Calculated properties

Ni₈Hf₂AsP₃ [Amm2, orthorhombic] by r2SCAN -> ρ 9.687 g/cc, average nearest-neighbor distance 2.292 Å, cell length a 3.570 Å, cell parameter along the b axis 9.770 Å, cell parameter along the c axis 9.775 Å, average bond length from As to its 6 closest atoms 2.325 Å